gamma-Ca2GeO4 by DD-RSH-CAM with spin-orbit coupling -> theoretical band gap 7.57 eV